First-principles data

## a-HfO<sub>2</sub> with a surface OH coverage of 6.7 per nm², reaction [C4H10O3Si]H* + HfCl4 → [C4H10O3Si]HfCl3* + HCl at a full inhibitor layer of butyltrihydroxysilane (bound by Si(nBu)(OH)3 + OH* → SiC4H11O3* + H2O; 4.2 per nm²), 1.19 nm² supercell, gas pressure 10 Pa
transition-state theory on r²SCAN+rVV10 results
remark: not checked against measurements; from a constrained structure, not a true saddle; one patch of a glass that a learned potential made; the products lie above the transition state; the reference layer relaxed to a lower form; the separated products may be too high; with estimated vibrations
log10 of the site-normalised net rate (s⁻¹) at 150 °C, parallel reactions not considered: -2.3
log10 of the site-normalised net rate (s⁻¹) at 250 °C, parallel reactions not considered: -1.8
log10 of the site-normalised net rate (s⁻¹) at 350 °C, parallel reactions not considered: -1.6